nitrided GeO2 on Ge(001), Ge atom (bonded to 2 N at 1.87 to 1.88 Å and 2 Ge at 2.46 to 2.57 Å; 0.8 Å into the Ge from the interface) in a stack
functional: HSE
remark: one small model of the interface
intrinsic-atomic-orbital (IAO) charge of Ge (ground state): 0.73 e